Simulation summary

YAuIn intermetallic (P31m), neutral Au vacancy (V_{Au}) (next to 6 In and 3 Y), 27-atom cell, from the pure elements by DFT (r2SCAN) → E_form 1.7 eV
Pb3Ti2SnO9 (Pmm2), neutral Pb-on-Ti antisite, 30-atom cell, from the pure elements by DFT (PBEsol) → E_form 7.7 eV
Al5BN3As3 (P3m1), neutral N vacancy (V_{N}) (site 1 of 3), 48-atom cell, from the pure elements by vdW-DF3-opt1 (remark: doubtful: it includes the strain energy of another functional's geometry) → E_form 3.3 eV
Sn2Sb2Se5 (P-3m1), neutral Sb vacancy (V_{Sb}), 36-atom cell, from the pure elements by r2SCAN-L (remark: doubtful: it includes the strain energy of another functional's geometry) → E_form 0.7 eV
Sr2RhZn intermetallic (R3m), neutral Sr vacancy (V_{Sr}) (site 2 of 2), 28-atom cell, from the pure elements by DFT (r2SCAN) → E_form 2.2 eV
W2MoVTe8 (P3m1), neutral Te vacancy (site 2 of 8), 36-atom cell, from the pure elements by hybrid DFT (HSE06) (remark: doubtful: it includes the strain energy of another functional's geometry) → E_form -0.4 eV
Ca2RhGeSn (C2/m), neutral Ge vacancy (V_{Ge}), 30-atom cell, from the pure elements by BLYP (remark: doubtful: it includes the strain energy of another functional's geometry) → E_form 1.8 eV
Sc4PAsBi2 (P2/m), neutral Sc vacancy (V_{Sc}) (next to 2 As, 3 Bi and 1 P), 32-atom cell, from the pure elements by DFT (PBEsol) → E_form 3.2 eV
GaIn7P4As4 (R3m), neutral P self-interstitial (P_{i}), 48-atom cell, from the pure elements by hybrid DFT (HSE06) (remark: doubtful: it includes the strain energy of another functional's geometry) → E_form 2.8 eV
Gd2Ge2O7 (gadolinium digermanate) (P1), neutral Gd vacancy (V_{Gd}) (site 1 of 4), 44-atom cell, from the pure elements by SevenNet-0 (machine-learned potential) → E_form 13.0 eV
Ba2F2BrI (P4mm), neutral F vacancy (V_{F}), 24-atom cell, from the pure elements by DFT (r2SCAN) → E_form 6.6 eV
Zn3SbI3 (Pm), neutral I vacancy (V_{I}) (site 3 of 3), 28-atom cell, from the pure elements by DFT (LDA) (remark: doubtful: it includes the strain energy of another functional's geometry) → E_form 3.9 eV
AuSn2Sb (R3m), neutral Sn interstitial, 28-atom cell, from the pure elements by MS-B86bl (remark: doubtful: it includes the strain energy of another functional's geometry) → E_form 0.3 eV
silver zinc gallium selenide AgZnGaSe3 (Cm), neutral Ga-on-Ag antisite defect (Ga_{Ag}), 36-atom cell, from the pure elements by DFT (r2SCAN) → E_form 0.9 eV
CsSc2F7 (Cmmm), neutral F vacancy (site 3 of 3), 30-atom cell, from the pure elements by DFT (r2SCAN) → E_form 6.3 eV
Pb3S2Se (P4/mmm), neutral Pb vacancy (next to 6 S), 24-atom cell, from the pure elements by r2SCAN+SOC (remark: doubtful: it includes the strain energy of another functional's geometry) → E_form 2.5 eV